First-principles data

We ran HSE06 hybrid DFT on Rb2NaRhF6 (Fm-3m, #225) and found that its calculated band-gap energy is 4.52 eV.
When LaPtAl (P63/mmc, #194) is calculated with r2SCAN meta-GGA, the magnetic moment per atom is 0.00 μB/atom.
When Cs4CuO3 (C2/m, #12) is calculated with r2SCAN meta-GGA, the formation energy per atom is -1.05 eV per atom.
When BaZn(CN)4 (P2/c) is calculated with PET-MAD, harmonic (on a structure that the potential relaxed and DFT didn't), the wavenumber of the lowest-lying q = 0 optical phonon computed with an ML potential (negative for an unstable mode) is 20 cm^-1, the highest zone-centre mode wavenumber from an ML force field neglecting LO/TO splitting is 2165 cm^-1, the lowest cell-doubling zone-boundary phonon frequency (MLIP, imaginary modes shown as negative) is -31 cm^-1, the most negative phonon frequency (MLIP, 0 if no imaginary modes) is -31 cm^-1 and the upper limit of the phonon spectrum predicted by an ML potential is 2165 cm^-1.
We ran r2SCAN+D4 on SbSCl (antimony sulfochloride) (Pm, #6) and found that its formation energy per atom is -0.60 eV per atom.
When Sc2AlSi2 (C2/c, #15) is calculated with r2SCAN meta-GGA, the magnetic moment per atom is 0.00 μB/atom.
We ran r2SCAN meta-GGA on Li5Ta3S10 (C2/m) (no spin) and found that its ρ is 4.46 g/cm3 and its cohesive energy (E_coh) is 4.67 eV per atom.
When Ca6NiMn2N6 (R-3, #148) is calculated with r2SCAN+rVV10, the ρ is 3.73 g/cm3, the formation energy ΔEcp relative to the most competing phases is 146 meV per atom and the cohesive energy (E_coh) is 4.47 eV per atom.